DFT results

At the r²SCAN shifted to the HSE06 gap level, LiTlPbO₄ [Imma, orthorhombic] shows a calculated absorption onset energy minus bandgap of 1.03 eV, an E_onset (direct absorption, α = 10/μm) of 3.38 eV, an optical absorption coefficient for vertical transitions at a wavelength of 589 nm of 0.028 per μm and an ideal solar cell efficiency for a 0.5 μm thick absorber with direct absorption only of 6.4 %.

At the DFT (r2SCAN) level, La₃PdAg₂ [Cmmm, orthorhombic] shows a G-modulus of 14.7 GPa, a Young's modulus of 40.8 GPa, a Poisson's ratio of 0.39, a density ρ of 7.70 g cm⁻³, an incompressibility K of 60.4 GPa and a universal elastic anisotropy index of 0.11.

At the DFT (r2SCAN) level, Sc₄Ru₃Au [P4/mmm, tetragonal] shows a bulk elastic modulus of 144 GPa.

According to DFT (r2SCAN), Sr₂CaMoO₆ [Pmmn, orthorhombic] has an electric field gradient Vzz at Sr of -3.32 ×10²¹ V/m², a ηQ(Sr) of 0.90, an absolute value of the nuclear quadrupole coupling constant of strontium of 24.5 MHz, a highest-frequency Sr NQR line of 3.79 MHz, an electric field gradient Vzz at Ca of 1.27 ×10²¹ V/m² and a ηQ(Ca) of 0.91.

At the DFT (r2SCAN) level, ZrSe [Pnma, orthorhombic] shows a CIELAB lightness of 72, a CIE a* of -1, a b* coordinate in CIELAB colour space of 4 and a C* of 4.

According to r²SCAN+rVV10, PdSiTe₃ [C2/m, monoclinic] has a mean atoms-in-molecules (AIM) charge on Pd of -0.13 e, a mean atoms-in-molecules (AIM) charge on Si of 0.82 e and a mean atoms-in-molecules (AIM) charge on Te of -0.23 e.

At the DFT (r2SCAN) level, Hf₅Sn₃O [P6₃/mcm, hexagonal] shows a V/N of 19 Å³ per atom.

According to r²SCAN+rVV10, C₇H₄BrF₂NO [P2₁2₁2₁, orthorhombic] has a V/N of 11 Å³ per atom.

At the r²SCAN+rVV10 level, C32H26CoF6N2O6 [P-1] shows a V/N of 10 Å³ per atom.

According to r²SCAN+rVV10 shifted to the HSE06 gap, C₄H₄B₂N₂₀ [P1̄, triclinic] has an E_onset (direct absorption, α = 1/μm) of 2.98 eV, a calculated absorption onset energy minus bandgap of 0.07 eV, an E_onset (direct absorption, α = 10/μm) of 3.29 eV, an optical absorption coefficient for vertical transitions at a wavelength of 589 nm of 0.00 per μm and an ideal solar cell efficiency for a 0.5 μm thick absorber with direct absorption only of 4.3 %.

According to DFT (r2SCAN), Rh₃Sb [P6₃/mmc, hexagonal] has an electric field gradient Vzz at Rh of -2.45 ×10²¹ V/m², a ηQ(Rh) of 0.65, an electric field gradient Vzz at Sb of -4.55 ×10²¹ V/m², a ηQ(Sb) of 0.00, an absolute value of the nuclear quadrupole coupling constant of antimony of 59.7 MHz and a highest-frequency Sb NQR line of 17.9 MHz.

According to DFT (r2SCAN), Ag₄Au₃Sn [Immm, orthorhombic] has a C_abs/V of a small sphere in water (400–700 nm) of 26 μm²/μm³ and a C_abs/V of a small sphere in water (700–1350 nm) of 2.2 μm²/μm³.

At the DFT (r2SCAN) level, MgAlSi [Pnma, orthorhombic] shows a ΔHf of 0.0 eV atom⁻¹.

At the DFT (r2SCAN) level, Ca12MgAg6 [Im-3] shows an optical dielectric constant (real part, 633 nm) of -9.7 and an imaginary permittivity ε″ at 633 nm of 7.0.

According to r²SCAN+rVV10, C₁₆H₂₄N₆O₈ [P1̄, triclinic] has a per-atom electron population of the occupied N(2p) states of 3.5 and a mean energy of the filled nitrogen 2p states measured from the valence band edge of -5.34 eV.

According to r²SCAN+rVV10, YSbTe [I4/mmm, tetragonal] has a dip position in the reflection spectrum of 590 nm and a reflectance at the local minimum of the reflection spectrum of 32 %.

According to DFT (r2SCAN), NbVCP [P6₃mc, hexagonal] has a C_abs/V of a small sphere in water (400–700 nm) of 13 μm²/μm³ and a C_abs/V of a small sphere in water (700–1350 nm) of 5.1 μm²/μm³.

According to DFT (r2SCAN), LaPd6Ge4 [P-6m2] (remark: metallic, and in good metals electrons carry most of the heat) has a B/G of 3.50, a longitudinal elastic wave velocity (vl) of 4.59 km s⁻¹, a shear-wave speed cs of 2.09 km s⁻¹, a vm of 2.35 km s⁻¹, a Debye temperature of 274 K and a κph,min of 0.74 W/m·K.

At the DFT (r2SCAN) level, Sc₅Pd₆Ag [Immm, orthorhombic] shows a R at λ = 450 nm of 31 %, a R at λ = 550 nm of 37 %, a R at λ = 633 nm of 52 % and a R at λ = 650 nm of 57 %.

At the DFT (r2SCAN) level, Y₃Mg₃AuAl₂ [P6̄2m, hexagonal] shows a per-atom electron population of the occupied Y(4d) states of 2.2, an yttrium 4d band centre (filled states only, Fermi level at zero) of -1.47 eV, a per-atom electron population of the occupied Au(5d) states of 9.7, a gold 5d band centre (filled states only, Fermi level at zero) of -4.96 eV, a per-atom electron population of the occupied Al(3p) states of 2.9 and an aluminum 3p band centre (filled states only, Fermi level at zero) of -1.46 eV.

According to DFT (r2SCAN), La₂MnIr₄P₃ [P4̄m2, tetragonal] has an elastic constant C11 of 267 GPa, an elastic constant C12 of 139 GPa, an elastic constant C13 of 130 GPa, an elastic constant C33 of 284 GPa, an elastic constant C44 of 93.7 GPa and an elastic constant C66 of 91.5 GPa.

According to DFT (r2SCAN), BiSc6Se2S3 [C2/m] has a per-atom electron population of the occupied Se(4p) states of 4.8, a selenium 4p band centre (filled states only, Fermi level at zero) of -4.64 eV, a per-atom electron population of the occupied S(3p) states of 4.7 and a sulfur 3p band centre (filled states only, Fermi level at zero) of -5.74 eV.

According to hybrid DFT (HSE06), CsAuI₂Cl [I4/mmm, tetragonal] has a calculated energy gap of 0.8 eV.

According to DFT (r2SCAN), Ti₅Bi [Cmmm, orthorhombic] has a nearest-neighbour Ti–Ti distance of 2.82 Å and a nearest-neighbour Ti–Bi distance of 2.90 Å.